| compound | space group | method | remark | electron band mass [m_e] | lab value |
|---|---|---|---|---|---|
| Ca1 O2 Zn1 | I4₁/amd | PBEsol | - | 0.34 | - |
| 3C-SiC | - | LDA | doubtful: the result may have an error that comes from the set-up or the analysis | 0.29 | electron mass = 0.345 m_e (cubic, average mass at X valley) |